First-principles data

gaseous Ga(NMe3), name: (trimethylamine)gallium | binary-encounter-Bethe (BEB) theory on Hartree-Fock orbitals with an ωB97M-V threshold (remark: not checked against measurements) | σ_ion (total, electron impact, 50 eV) 14.5 Å² | σ_ion (total, electron impact, 70 eV) 14.9 Å² | σ_ion (total, electron impact, 100 eV) 14.2 Å² | σ_ion (total, electron impact, 200 eV) 11.1 Å² | σ_ion (total, electron impact, 500 eV) 6.62 Å² | σ_ion (total, electron impact, 1000 eV) 4.08 Å²
bilayer of α-In2Se3-type Ga2S3 (fourfold side down) in AbBcA AbBcA stacking, registry given bottom first, anions in caps | optB86b-vdW (remark: not checked against measurements; sensitive to the choice of valence shells) | energy relative to AbBcA BcCaB stacking 74.02 meV per unit cell | interlayer spacing d (between the facing atomic planes) 3.737 Å
monoclinic calcium osmium boride Ca2Os3B5 (space group C2, No. 5), r2SCAN-relaxed structure, b < c < a | LAK + Boltzmann transport with a constant mean free path (remark: not checked against measurements) | relative resistivity change in a transverse magnetic field (orbital effect, averaged over three axes, B times mean free path of 100 T nm) 0.68 % | relative resistivity change in a transverse magnetic field (orbital effect, averaged over three axes, B times mean free path of 1000 T nm) 22 % | orbital Δρ∥/ρ0 averaged over three axes at Bℓ = 100 T·nm 0.59 % | orbital Δρ∥/ρ0 averaged over three axes at Bℓ = 1000 T·nm 24 %
production of NH2⁻ plus SbH2 by dissociative attachment of a free electron to vapor-phase SbH2(NH2) | B2GP-PLYP-D3(BJ)//ωB97X-D3(BJ) (remark: not checked against measurements) | thermochemical threshold Eth(0 K) 1.87 eV
hexagonal nickel tantalum sulfide Ni2Ta9S6 (space group P-62m, No. 189), at the r2SCAN equilibrium geometry | LAK + Boltzmann transport with a constant mean free path (remark: the same calculation in r2SCAN missed its lab check; so anisotropic that a polycrystal's value can lie far from the mean) | 295 K Hall concentration (unsigned, from the mean Hall coefficient) 0.674 ×10²² cm⁻³ | Hall mobility per nm of mean free path at 295 K 1.72 cm² V⁻¹ s⁻¹
wurtzite AlN containing 8.33 at.% lutetium relative to total cations, (0001) film, εxx = εyy = -1%, single SQS cell (Al44Lu4N48) | LDA (remark: the same calculation in r2SCAN+rVV10 missed its lab check) | high-frequency relative permittivity ε∞ perpendicular to c 4.70 | ε∞,∥ 4.93
4H-SiC (space group P63mc, No. 186), point defect Ga_{C}, 4H polytype, C(h) site, q = -1, no phonon-carrier scattering, directionally averaged | PBEsol (partly with r²SCAN force constants) + T-matrix and Boltzmann transport (remark: the same calculation in r2SCAN missed its lab check on dopants that give free carriers; the defect's scattering is probably a little low) | critical defect density nc for a 10% loss of lattice thermal conductivity (LTC) at room temperature 1.5e+18 per cm³ | critical defect density nc for a 50% loss of lattice thermal conductivity (LTC) at room temperature 4.3e+19 per cm³
conversion of Al(CH3CH(CH2)CH3)2* and TiI4* to Al(CH3CH(CH2)CH3)2I* and TiI3* on aluminum-terminated γ-TiAl(110) | optB88-vdW//rev-vdW-DF2 (remark: this method puts whole depositions too far uphill; an adsorbed state has a lower form, perhaps behind a barrier) | ΔEr (each adsorbed species calculated separately) -1.28 eV
AlMe3 adsorbed on bare RuAl(110), coverage 1.00 per nm², intact | r²SCAN+rVV10 | surface distortion energy 0.31 eV | energy cost of distorting the adsorbate from its free geometry to its adsorbed geometry 2.06 eV | adsorbate-slab interaction energy, excluding deformation energies -4.52 eV | dispersion component of the adsorption energy from the nonlocal correlation functional -0.48 eV
amorphous InGaZnO4 with a surface OH density of 6.9 nm⁻², Hf atom (bonded to 4 Cl, and to 2 O of the surface) of intact adsorbed HfCl4, surface concentration Γ = 0.86 nm⁻² | r²SCAN on r²SCAN+rVV10 geometries (remark: one small patch, and a learned potential made the glass; the surface is metastable, as it has a lower form; a bond of the surface opens) | ground-state Bader charge of Hf 2.51 e | Bader charge of Hf with the core hole (hole charge included) 2.54 e | increase in the adsorbate's Bader electron population with the core hole (an overestimate of the charge transfer) 0.37
fourth intermediate in the aqueous cleavage of the Si-N bond of Si(NH2)3-NHSi(OH)3 (a cluster model of silicon nitride) by water, 3 further explicit waters, in pure water, associative path; at this point: adduct | B3LYP-D4/C-PCM | r(Si–N_leaving) 2.020 Å | Si–O distance to the incoming group 1.593 Å | bond angle between the newly attached and departing groups 94 °
clean Mo(110) surface, reaction Mo(CO)6 → Mo(CO)5* + CO* at a full inhibitor layer of methanesulfonic acid (bound by MeSO3H → CH3SO3* + ½ H2; 5.9 per nm²), less one molecule per cell,, surface cell area 1.54 nm², p = 10 Pa | transition-state theory on rev-vdW-DF2//r²SCAN+rVV10 (remark: not checked against measurements; an unconfirmed saddle; the reference layer relaxed to a lower form; with estimated vibrations) | log10(k/s⁻¹) from the adsorbed state at 250 °C -0.6
clean Ru(0001) surface, Si atom (in SiH; bonded to H, and to 3 Ru of the surface) of the adsorbed product of the step SiH3(NiPr2) → SiH3* + NiPr2*, surface concentration Γ = 0.99 nm⁻² | r²SCAN ΔSCF on r²SCAN+rVV10 geometries (remark: its lab check passed, but had no case like this; the product may have lower forms) | Si 2p3/2 binding energy (referenced to the Fermi level, calibrated to one measured line) 99.79 eV
SnSe2 on ZrSe2 (antiparallel heterobilayer, AbC AcB → AbC BaC sliding), stacking sequence read from the bottom up, capital letters denote anions, lattice-matched by strain | HSE06-D3(BJ) on r²SCAN+rVV10 geometries (remark: not checked against measurements) | change in the electrostatic potential step (top vacuum minus bottom vacuum) -87.6 mV | switchable 2D polarisation (half the magnitude of the change in vertical dipole per unit area) 0.388 pC/m
orthorhombic Pca2_1 Hf0.5Zr0.5O2 with Y and Ga on 3.12% and 3.12% of the cation sites and compensating V_O on 1.56% of the O sites, stress-free, one Hf15Zr15YGaO63 SQS, homogeneous ferroelectric reversal along the tetragonal-mediated path | GGA-PBEsol (remark: the same calculation in r2SCAN+rVV10 missed its lab check; real films switch at far lower fields) | forward intrinsic coercive field (maximum-slope estimate from the switching path) 9.1 MV/cm | intrinsic coercive field from max. dE/dP along the path, backward switching 6.2 MV/cm
OH-terminated α-cristobalite SiO2(101) (4.9 single silanols/nm²), etch step (*O)3Si(OH) + HF(g) + MeOH(g) → (*O)3SiF + CH3OH(g) + H2O(g) (HF replacing OH, with MeOH as the proton's relay), 1.63 nm² supercell | RPBE//r²SCAN+rVV10 (remark: r2SCAN+rVV10 missed its lab check on barriers) | ΔE‡ relative to the adsorbed state 1.07 eV | ETS relative to the separated reactants 0.40 eV | reverse barrier from the adsorbed products 1.30 eV | overall barrier including desorption (largest rise from any state to a later one) 1.07 eV
polar orthorhombic (Pca21) Hf0.5Zr0.5O2 with In on 12.5% of the cation sites and Ta on 12.5% of the cation sites, stress-free, one Hf12Zr12In4Ta4O64 SQS, homogeneous ferroelectric reversal along the tetragonal-mediated path | HSE06 on r²SCAN+rVV10 geometries (remark: not checked against measurements) | polarization switching barrier 55.8 meV per formula unit
SiF3CH3* ⟶ CH3* + SiF3* dissociation on the mixed Ru/Si-terminated (110) facet of RuSi (CsCl type) | harmonic transition-state theory on RPBE//rev-vdW-DF2 (remark: DFT didn't follow the whole path; the reactant is unbound in this method, so this means little) | log10 of the forward rate constant in s⁻¹ at 200 °C -7.4 | log10 of the forward rate constant in s⁻¹ at 300 °C -4.2 | log10 of the forward rate constant in s⁻¹ at 400 °C -2.0
heavily doped Ge (Fd-3m) with Al substituting for 1.85% of the host atoms (8.1×10²⁰ cm⁻³), neutral dopants arranged periodically, fixed undoped r2SCAN cell, without spin-orbit interaction, Ec evaluated at L | r²SCAN (remark: not checked against measurements) | hole–dopant scattering potential (rms matrix element × cell volume) for states 0.64 Å⁻¹ apart and 0.47 eV from the band edge 20 eV Å³
1st intermediate of Ge-O cleavage by aq. OH⁻ (GeCl(OH)2-OGeH3, cluster model for GeO2), 3 further explicit waters, etchant at 1 mol/L, associative path; at this point: adduct | B3LYP-D4/C-PCM | r(Ge–O_leaving) 1.833 Å
[Ru(C2H3N3)2(H2O)4]³⁺ in aqueous solution, octahedral, doublet, ligand bound by 2 ring N, protonated at ring N ×2; ligand, in any protonation state: 1,2,4-triazole | ωB97M-V/SMD//B3LYP-D4 with 12 explicit outer waters | net intrinsic atomic orbital charge of the outer-sphere water molecules 0.72 e
pristine (100) surface of TiN, reaction [C4H9S]* + Mo(PhEt)2 → [C4H9S]Mo(PhEt)* + PhEt (Mo(PhEt)2 = bis(ethylbenzene)molybdenum) at a full inhibitor layer of butanethiol (bound by BuSH → C4H9S* + ½ H2; 5.6 per nm²), less one molecule per cell,, surface cell area 1.78 nm², p = 10 Pa | transition-state theory on rev-vdW-DF2//r²SCAN+rVV10 (remark: not checked against measurements; a structure isn't fully relaxed; from a constrained structure, not a true saddle; the reference layer relaxed to a lower form; with estimated vibrations) | log10 of the reaction probability at 250 °C -35.4
zinc-blende Si0.5Ge0.5, point defect Zn_{i}, ordered compound, not a random alloy, M_tot(q = +2) = 0 μB, M_tot(q = +1) = 1 μB | HISS (remark: this method missed its lab check) | transition level ε(+/2+) measured from the VBM 0.33 eV | transition level ε(+/2+) measured down from the CBM 1.02 eV
vacuum-separated ZrO2 (110) slab containing 8 cation layers and constructed from the monoclinic structure (space group P21/c), 2 F in place of one O, substitution density 3 per 39 Å² on each surface | r²SCAN+rVV10 (remark: not checked against measurements) | Δd_1,2/d_bulk (cation layers counted from the surface, average of both surfaces) 5.7 % | Δd_2,3/d_bulk (cation layers counted from the surface, average of both surfaces) -0.1 % | Δd_3,4/d_bulk (cation layers counted from the surface, average of both surfaces) 0.6 % | Δd_4,5/d_bulk (cation layers counted from the surface, average of both surfaces) -0.1 %